Computed values

Calculations on a surface Ti atom (bonded to 5 O, and to N of the adsorbate; 0.9 Å below the adsorbate-free surface's top heavy atom) beside reacted Hf(NMe2)4 (split into C6H18HfN3 (on O and Ti) and C2H6N (on Ti)) on clean rutile TiO2(110) surface (coverage 0.87 per nm²) with HSE06 ΔSCF on r2SCAN+rVV10 geometries (remark: its lab check passed, but had no case like this; its calibration, in a metal, may not carry over; other products may be lower; less sure, as electrons probably drifted into a level that the hole pulls down; less sure for a transition metal in a compound) yield a BE(Ti 2p3/2) relative to E_vac of the surface prior to adsorption (single-line experimental calibration) of 463.57 eV.